Calculated properties

DFT-LDA predicts that a Re$_{\mathrm{Zn}}$ center (site 1 of 3) in 6H-zinc sulfide (1/18 substitution) (remark: doubtful: the moment doesn't fit the electron count, so bands are partly filled on this k-mesh) has a net μ$_{spin}$ per cell of 0.540 Bohr magnetons and a maximum spin magnetic moment on a single atom of 0.218 Bohr magnetons.

DFT-LDA gives a neutral Y vacancy (6-fold site) in MgY2S4 (space group Cmc21) (28-atom cell) (remark: doubtful) a net μ$_{spin}$ per cell of 0.001 Bohr magnetons and a maximum spin magnetic moment on a single atom of 0.001 Bohr magnetons.